First-principles data

## Ir9Mo (space group P-6m2, no. 187)
PET-OMat-S (machine-learned potential) results
min. optical phonon freq. at Γ (imag. as negative): 31.13 cm^-1

## ordered Cs1.5Rb0.5LiInF6 (space group R3m, no. 160)
rev-vdW-DF2 results
electron effective mass: 0.67 m_0

## KMgSb (space group P4/nmm, no. 129), -4.5% (110) biaxial strain
GGA-PBE results
hole conductivity effective mass (directional harmonic mean): 0.532 m_0
E_strain: 22.79 meV/atom
mean in-plane stress σ∥ (positive = tensile): -2.738 GPa

## Na2TaNbO6 (space group P4/m)
GGA-PBE results
enthalpy of formation: -2.60 eV/atom

## HgZn3S2Te2 (space group P3m1), -1% biaxial strain in the (0001) plane
GGA-PBEsol results
cell length a: 4.091 Å
c-axis lattice parameter: 27.32 Å
density ρ: 6.005 g/cm³
average nearest-neighbor distance: 2.444 Å
minimum first-shell distance around Te: 2.571 Å
maximum distance from Te to its first-shell neighbors: 2.777 Å

## FeO4Ta (space group Cmm2, no. 35)
r²SCAN results
remark: not the ground state
density ρ: 7.450 g/cm³
average nearest-neighbor distance: 1.958 Å
cell length a: 6.598 Å
unit-cell edge length b: 6.655 Å
c-axis lattice parameter: 9.161 Å
min. NN distance for Fe: 1.975 Å

## ScInGa2O6 (space group P-3m1)
MACE-MPA-0 (machine-learned potential) results
G_Hill: 74.49 GPa
aggregate Young's modulus Y (VRH): 194.4 GPa
C11: 256.6 GPa
C12: 132.7 GPa
C13: 120.1 GPa
C33: 239.1 GPa

## BiMg2SbYb (space group P3m1, no. 156)
GGA-PBE results
remark: doubtful; 4f levels left out
calculated energy gap: 0.67 eV

## cubic Laves phase Mo2Zr, -0.8% uniaxial strain parallel to [110]
EAM (force field) results
E_strain: 0.876 meV/atom
tension-positive uniaxial stress: -1.942 GPa

## CuO4I (space group I-42m), on the lattice of AgO4I
PBE+D3(BJ) results
remark: doubtful
density of states N(E) averaged over approximately EF ± 0.2 eV: 0.223 states/eV per atom

## Pb2Au (space group I4/mcm)
DFT-LDA results
density ρ: 13.77 g/cm³
average nearest-neighbor distance: 2.980 Å
cell length a: 7.246 Å
c-axis lattice parameter: 5.617 Å
mean distance between the lead site and the 15 closest atoms: 3.481 Å
observed: a = 7.39, c = 5.61 Å (anyuiite)

## Li2NbVF6 (space group R3), +1.12% shear strain between [0001] and [11-20]
GGA-PBEsol results
remark: doubtful
calculated energy gap: 0.41 eV